Computed values

As measured, ZnO (P63mc) has a band gap of 3.4 eV (0 K). According to revPBE+D3, ZnO (zinc(II) oxide) has a calculated minimum direct band gap of 0.85 eV.

When Bi4Ge3O12 (I-43d) is measured, the band gap is 4.1 eV (eulytite, 298 K, approximate). At the DD-RSH-CAM with spin-orbit coupling level, Bi4Ge3O12 (I-43d) (on the r2SCAN structure) shows a calculated minimum direct band gap of 5.69 eV.